Computed values

[DFT (r2SCAN)] BaPtF4 [I4/mcm]: ion-clamped dielectric constant (r²SCAN) = 2.67
[DFT (r2SCAN)] Pb2AlBr7 [P31m]: ion-clamped dielectric constant (r²SCAN) = 3.68
[DFT (r2SCAN)] chalcopyrite AgInS2: ion-clamped dielectric constant (r²SCAN) = 6.67
[DFT (r2SCAN)] Ba2 Bi1 H1 [P4/nmm]: ion-clamped dielectric constant (r²SCAN) = 8.91
[DFT (r2SCAN)] Cl4 Na1 Tl3 [Pm-3m]: ion-clamped dielectric constant (r²SCAN) = 3.87
[DFT (r2SCAN)] Li4 O6 Sb1 Sc1 [C2]: ion-clamped dielectric constant (r²SCAN) = 3.45
[DFT (r2SCAN)] K2 P4 S11 [P1]: ion-clamped dielectric constant (r²SCAN) = 4.72
[DFT (r2SCAN)] Sr2CaBr6 [Pnma]: ion-clamped dielectric constant (r²SCAN) = 3.11
[DFT (r2SCAN)] Mg1 O7 S2 [P-1]: ion-clamped dielectric constant (r²SCAN) = 2.23
[DFT (r2SCAN)] Mg4Nb2O9 [P-3c1]: ion-clamped dielectric constant (r²SCAN) = 3.80
[DFT (r2SCAN)] O3 P1 Rb1 [Pnma]: ion-clamped dielectric constant (r²SCAN) = 2.22
[DFT (r2SCAN)] rock-salt LiH: ion-clamped dielectric constant (r²SCAN) = 3.89; vs observed: electronic permittivity 3.6 (table mostly at 300 K)
[DFT (r2SCAN)] Be1 F4 Li1 Rb1 [P3]: ion-clamped dielectric constant (r²SCAN) = 1.93
[DFT (r2SCAN)] tetragonal LiYO2 [I41/amd]: ion-clamped dielectric constant (r²SCAN) = 3.53
[DFT (r2SCAN)] La1 S2 Tl1 [R-3m]: ion-clamped dielectric constant (r²SCAN) = 6.37
[DFT (r2SCAN)] Ca1 N2 Si1 [I-42d]: ion-clamped dielectric constant (r²SCAN) = 4.64